Computed values

LiGeSi in R3m, (11-20) surface, 7.7 Å film by r²SCAN+D3(BJ)-ATM (remark: doubtful: it includes the strain energy of another functional's geometry) -> specific surface energy 0.86 J/m^2